Simulation summary

ZnPbSiS4 (R3m, no. 160)
functional: PBE+D3(BJ)
a-axis lattice constant: 3.546 angstrom
cell parameter along the c axis: 42.79 angstrom
density: 4.584 g/cc
avg. NN distance rNN: 2.414 angstrom
minimum distance from Zn to its nearest neighbors: 2.231 angstrom
d_max from Zn to its first coordination shell: 2.466 angstrom

VRuBi2O6 (P4/mmm, no. 123), at 4 GPa
functional: PBEsol
a-axis lattice constant: 5.411 angstrom
cell parameter along the c axis: 3.950 angstrom
density: 9.561 g/cc
avg. NN distance rNN: 2.069 angstrom
minimum distance from Bi to its nearest neighbors: 2.705 angstrom
d_max from Bi to its first coordination shell: 2.750 angstrom